DFT results

O_i near the SiO₂/Si₀.₅Ge₀.₅(001) interface, Si₀.₅Ge₀.₅ strained to Si (1.9 Å into the amorphous SiO2 from interface 1, bonded to 2 Si at charge 0) was studied in DFT (r2SCAN) (remark: one site in one model; shallow levels aren't counted), where its q (E_VBM ≤ E_F ≤ E_CBM, Si₀.₅Ge₀.₅) equals 0.00 e.